- trigonal samarium copper zinc arsenide (SmCuZnAs₂) (P3m1): r²SCAN elongation of the crystal's equilibrium form 1, ECS flatness 1.029, Wulff area fraction of the main facet family 85 %, surface energy weighted by Wulff facet area fractions 0.56 J m-2, formation energy of a 5 nm nanoparticle -0.723 eV per atom, Wulff shape sphericity Ψ 0.84